DFT results

Within r²SCAN, Ba<sub>2</sub>AuIn<sub>3</sub>Sn<sub>4</sub> (P-4m2) is found to have a N(E<sub>F</sub>) of 0.32 per eV per atom.